First-principles data

DFT-LDA predicts that As4SeS3Br4 [Cm] (remark: doubtful: the cell and its end members may not have kept one structure) has an energy of mixing from AsSeBr and AsSBr in the P21/m structure of 0.987 meV/atom.
CHGNet 0.3.0 (machine-learned potential) predicts that CdNaCl3 [Pm-3m] has a lowest optical phonon at the zone centre (negative if imaginary) of -94.44 cm⁻¹.
TPSS gives ordered Sr0.5Ca0.5PtGeSi2 [Amm2] a volume of 18.9 Å³ per atom.
r²SCAN+SOC predicts that CsSn4Bi3 [P4/mmm] has a volume of 37.7 Å³ per atom.
DFT-LDA predicts that AlZr2 [I4/mcm] (+4.5% axial strain along [100] at fixed cross-section) has a density of states within about 0.2 eV of the Fermi level of 1.266 states/eV per atom.
GGA-PBEsol gives ScPdNiIn [F-43m] (remark: without LO-TO splitting) a top optical phonon of 227 cm⁻¹.
DFT-LDA gives CuPtCd4 [P4/mmm] (remark: doubtful) an energy of mixing from PtCd2 and CuCd2 in the Fm-3m structure of 5.374 meV/atom.
RPA@r²SCAN gives IrMgP [P-6m2] an energy of formation of -0.46 eV per atom.
rSCAN gives LaLiTe2 [R-3m] (remark: doubtful: it includes the strain energy of another functional's geometry) an energy of formation of -1.59 eV per atom.
MACE-MPA-0+D3(BJ) (machine-learned potential) predicts that MgOBr [C2/m] has an energy of formation of -1.78 eV per atom.
DFT-LDA predicts that ScY3Ge4 [Cm] has a density of states within about 0.4 eV of the Fermi level of 0.535 states/eV per atom.
GGA-PBEsol gives NaScS2 [R-3m] a volume of 19.7 Å³ per atom.